When FeCo3N (space group Pm-3m) is calculated with LDA, the formation enthalpy is -0.1 eV per atom. When Al10WNb (space group No. 149) is calculated with PET-OMat-S (machine-learned potential), the arithmetic mean of the Voigt and Reuss shear moduli is 91.01 GPa, the E_VRH is 214.0 GPa, the C11 is 212.1 GPa, the C12 is 46.00 GPa, the C13 is 60.81 GPa and the C33 is 233.0 GPa. When Sc6O (space group No. 162) is calculated with HSE06, the computed bandgap energy is 0.0 eV. We ran optB88-vdW on Sn3Y (space group No. 63) (P = 2 GPa) and found that its N(E) within ~0.2 eV of E_F is 0.384 states/eV per atom. We ran SevenNet-l3i5 (machine-learned potential) on Ga3Ca3Si2SbO14 (space group No. 150) (+1.5% (0001) biaxial strain) and found that its mean atomic volume is 13 Å^3/atom. When AlCu7 (space group No. 139) is calculated with LDA, the computed bandgap energy is 0.0 eV. We ran r2SCAN on ordered Mg0.5Hg0.5Se0.5Te0.5 (space group No. 156) and found that its theoretical density is 5.738 g/cm3, its average distance from each atom to its closest neighbor is 2.684 Å, its a-axis lattice constant is 4.469 Å, its lattice parameter c is 21.66 Å and its ⟨d⟩ from the Mg site to its 4 NNs is 2.704 Å. We ran r²SCAN-L on ordered Sc2Si0.5Ge0.5Te (space group No. 10) and found that its N(E) within ~0.2 eV of E_F is 0.147 states/eV per atom. When ordered Zr1.5Ti0.5CSn (space group No. 156) (+3.6% uniaxial strain parallel to [11-20]) is calculated with PBEsol, the N(E) within ~0.2 eV of E_F is 0.434 states/eV per atom, the strain-induced change in total energy is 12.06 meV/atom and the uniaxial stress σ (positive in tension) is 6.486 GPa. We ran r2SCAN on B1 tantalum carbide (-2.4% (111) biaxial strain) and found that its N(E) within ~0.2 eV of E_F is 0.286 states/eV per atom, its Fermi-surface average of v_F is 10.31 10⁵ m/s, its strain-induced change in total energy is 28.26 meV/atom and its ⟨σ_∥⟩ (tension positive) is -17.52 GPa. We ran SevenNet-0 (machine-learned potential) on LiBaSeF (space group No. 129) (remark: without LO-TO splitting) and found that its ω_max(Γ) is 352 cm⁻¹. We ran MACE-MPA-0+D3(BJ) (machine-learned potential) on CuAgGa2S3Te (space group Cm) and found that its formation enthalpy is -0.5 eV per atom.